{"compound": "rhombohedral Ti2Fe3OsSi2", "space_group": "R3m", "method": "r²SCAN", "energy of formation [eV per atom]": -0.55}
{"compound": "NaLiB2C2", "space_group": "P-3m1", "method": "r²SCAN", "energy of formation [eV per atom]": -0.28}
{"compound": "triclinic Ca2(PF6)2ClF", "space_group": "P-1", "method": "r²SCAN", "energy of formation [eV per atom]": -3.17}
{"compound": "monoclinic K3ScBr6", "space_group": "P2_1/c", "method": "HSE06", "energy of formation [eV per atom]": -1.93}
{"compound": "rhombohedral Pa3O4N2Br", "space_group": "R-3m", "method": "GGA-PBE", "energy of formation [eV per atom]": -2.80}
{"compound": "orthorhombic Ca4AuSi3", "space_group": "Amm2", "method": "r²SCAN", "energy of formation [eV per atom]": -0.65}
{"compound": "orthorhombic Ca2MgSb2", "space_group": "Pnma", "method": "r2SCAN+rVV10", "energy of formation [eV per atom]": -1.06}
{"compound": "CaSbO2I", "space_group": "Cmcm", "method": "r²SCAN", "energy of formation [eV per atom]": -2.02}
{"compound": "tetragonal Ca(NH2)2", "space_group": "I-42d", "method": "r²SCAN", "energy of formation [eV per atom]": -0.61, "measured": "Ca(NH2)2 (I41/amd): formation enthalpy = -91.6 kcal/mol, or -0.567 eV/atom (298 K)"}
{"compound": "tetragonal ZrNF", "space_group": "P4/nmm", "method": "HSE06+D3", "energy of formation [eV per atom]": -2.65}
{"compound": "monoclinic WIr2", "space_group": "C2/c", "method": "r²SCAN", "energy of formation [eV per atom]": -0.24}
{"compound": "monoclinic CsAlS2", "space_group": "C2/c", "method": "r2SCAN+rVV10", "energy of formation [eV per atom]": -1.56}
{"compound": "tetragonal LuIrSi3", "space_group": "I4mm", "method": "r²SCAN", "energy of formation [eV per atom]": -0.73}
{"compound": "tetragonal PbSiO4", "space_group": "I4_1/amd", "method": "r²SCAN", "energy of formation [eV per atom]": -1.86}
{"compound": "hexagonal IrB2", "space_group": "P6_3/mmc", "method": "r2SCAN+rVV10", "energy of formation [eV per atom]": -0.06}
{"compound": "rhombohedral La2ZnNiO6", "space_group": "R-3", "method": "r2SCAN+U", "energy of formation [eV per atom]": -2.55}